{"formula": "strontium lanthanum germanide (Sr3La3Ge4)", "sg": "Amm2", "xc": "r2SCAN", "density of states at the Fermi level [per eV per atom]": 0.21}
{"formula": "Mg2IrIn", "sg": "I-4m2", "xc": "r2SCAN", "density of states at the Fermi level [per eV per atom]": 0.34}
{"formula": "Pd-Pt-Au compound Pd4Pt3Au2", "sg": "C2/m", "xc": "r2SCAN", "density of states at the Fermi level [per eV per atom]": 1.23}
{"formula": "Ba-Au-In compound BaAu5In2", "sg": "Pnma", "xc": "r2SCAN", "density of states at the Fermi level [per eV per atom]": 0.35}
{"formula": "Lu-Cu-In compound Lu2Cu2In", "sg": "P4/mbm", "xc": "r2SCAN", "density of states at the Fermi level [per eV per atom]": 0.67}
{"formula": "Mg-Mn-Al compound MgMnAl9", "sg": "P6_3/mmc", "xc": "r2SCAN", "density of states at the Fermi level [per eV per atom]": 0.48}
{"formula": "La-Pd-In compound La2Pd2In", "sg": "Cmmm", "xc": "r2SCAN", "density of states at the Fermi level [per eV per atom]": 0.61}
{"formula": "Ti-Rh-In compound Ti4RhIn3", "sg": "P4/mmm", "xc": "r2SCAN", "density of states at the Fermi level [per eV per atom]": 0.81}
{"formula": "ScTiAg", "sg": "P4/nmm", "xc": "r2SCAN", "density of states at the Fermi level [per eV per atom]": 0.77}
{"formula": "Sr-Ni-Sn compound Sr3Ni4Sn4", "sg": "I-43m", "xc": "r2SCAN", "density of states at the Fermi level [per eV per atom]": 0.24}
{"formula": "Ca-Au-Ga compound Ca6Au2Ga", "sg": "Fmmm", "xc": "r2SCAN", "density of states at the Fermi level [per eV per atom]": 0.53}
{"formula": "Y4IrSeS2", "sg": "P2/m", "xc": "r2SCAN", "density of states at the Fermi level [per eV per atom]": 0.66}